Si(100)-(2×1) surface made up of H–Si–Si–OH dimers with all OH groups on one side of the row, band of the antisymmetric C-H stretch of CH3 bonded to C (6 modes per cell) at the reacting site after the step O-H* + Hf(NEtMe)4 → O-Hf(NEtMe)3* + HNEtMe, cell area 1.2 nm²; DFT (PBEsol) (remark: the product may have lower forms); mean bond length ⟨r⟩ of the stretching bonds: 1.103 angstrom
low-cristobalite SiO2(101) (single-silanol coverage: 4.9 nm⁻²), band of the O-H stretch of OH bonded to Si (one mode per cell) at the reacting site after the step O-HfCl3* + NH3 → O-HfCl2(NH2)* + HCl (earlier: HfCl4 binds at O-H and loses Cl as HCl), cell area 1.6 nm²; DFT (PBEsol) (remark: the product may have lower forms); mean bond length ⟨r⟩ of the stretching bonds: 0.976 angstrom